DFT results

| crystal | space group | system | theory | longest distance from Zr to its first shell of neighbours [Å] | mean transverse strain [%] |
|---|---|---|---|---|---|
| TiZrTe₄ | C2/m, monoclinic | ε_[100] = -1.2%, uniaxial | rVV10 | 2.912 | 0.247 |